DFT results

cleavage of the Ge–O bond by H3PO4 in water for the Ge(OH)3-OSi(OH)3 cluster model of oxidized SiGe, 3 extra explicit H2O, [etchant] = 1 M, associative pathway
functional: LC-ωPBE-D3(BJ)/SMD//B3LYP-D4
remark: this method missed its lab check
ΔG(separated reactants → product complex) at 25 °C: 12.4 kJ mol⁻¹

Au substituting for Si at the Σ5 (210)[001] symmetric tilt grain boundary in diamond-cubic Si, charge 0, one solute atom per 0.99 nm²
functional: r²SCAN
remark: not checked against measurements
segregation energy at the most stable site, relative to a substitutional site in bulk Si (negative = favorable segregation): -0.69 eV

bare Co(0001), surface Co atom (bonded to H and 9 Co; level with the adsorbate-free surface's top heavy atom; one of 2 alike) beside the adsorbed product of the step EtSH → SEt* + H* (EtSH dissociates at a bond to H), coverage 1.19 per nm²
functional: RPBE ΔSCF on r2SCAN+rVV10 geometries
remark: its lab check passed, but had no case like this; its calibration, in a metal, may not carry over; the product may have lower forms; about the mean of a spin-split line
Co 2p3/2 binding energy (referenced to the Fermi level, calibrated to one measured line): 778.19 eV

AlCpCl2 adsorbed on Al/Ni-terminated NiAl(110)
functional: rev-vdW-DF2
remark: this method missed its lab check
adsorption energy (negative values indicate binding): -1.67 eV
energy of formation from Al(s), CH4(g), HCl(g) and H2(g): 1.99 eV

native cobalt oxide, modelled as wurtzite CoO(0001) with 5.7 bridging OH/nm², reaction [C2H3O2]* + Hf(NMe2)4 → NMe2* + [C2H3O2]Hf(NMe2)3* (Hf(NMe2)4 = tetrakis(dimethylamido)hafnium) at a full inhibitor layer of acetic acid (bound by AcOH + OH* → C2H3O2* + H2O; 5.7 per nm²), less one molecule per cell,, 1.40 nm² periodic slab model
functional: rev-vdW-DF2//r2SCAN+rVV10
remark: not checked against measurements; other bonds change too; the top may be a constrained point on the way into the layer; this method nearly closes the oxide's gap
ΔE‡ relative to the separated reactants: 1.91 eV

CCN* dissociation into CN* and C* on the Si-terminated Mo3Si(110) surface
functional: harmonic transition-state theory on RPBE//rev-vdW-DF2
log10 k_fwd (s⁻¹) at 200 °C: -1.7
log10 k_fwd (s⁻¹) at 300 °C: 1.0
log10 k_fwd (s⁻¹) at 400 °C: 2.9
log10 of the reverse rate constant in s⁻¹ at 300 °C, per site at unit coverages: 9.4

polar orthorhombic (Pca21) HfO2 with Ba on 3.12% of the cation sites and compensating vacancies on 1.56% of the O sites, (001) film at -1% biaxial strain, one quasi-random Hf31BaO63 cell, single domain, axis 1 the long one and 3 along the polarization as counted from fluorite
functional: LDA
remark: not checked against measurements
piezoelectric modulus e33: -1.29 C/m2
piezoelectric modulus e31: -0.98 C/m2
piezoelectric modulus e32: -1.53 C/m2
piezoelectric modulus e15: -0.07 C/m2
piezoelectric modulus e24: 0.68 C/m2

fluorine substituting for oxygen in amorphous indium gallium zinc oxide (In:Ga:Zn = 3:1:1), oxygen position formerly bound to zinc at 1.96, 2.06 and 2.14 Å and indium at 2.08 Å, Fermi level at the bottom of the conduction band, relative to half a molecule each of F2 and O2
functional: DD-PBE0
remark: a learned potential made the glass; not checked against measurements; one site in one model
formation energy in charge state +1: -1.17 eV